First-principles data

At the DD-PBE0 on HSE06 geometries level, the vacancy-H pair (v(P)–H(i)) in zinc-blende gallium phosphide [F-43m] (charge -1, spin 1/2, about Cs symmetry, nucleus: Ga with 4 P at 2.36 to 2.37 Å, 3.96 Å from the atom with the most spin, mean of 2 alike) shows a net spin on the atom (in its Voronoi cell) of 0.020 electrons.